1. 8-formula-unit CaTiO₃ perovskite supercell with 1 La substituted for Ca and 1 Al for Ti, one special quasirandom structure, stress-free, space group P1, pseudo-cubic axes ordered a ≤ b ≤ c: DFT (PBEsol) (remark: not checked against measurements; the perovskite cell's tilts and polarity may come from its cation order) mean bond angle at the anions that join octahedra 155.6 degrees, largest deviation of a cell angle from 90° 0.7 degrees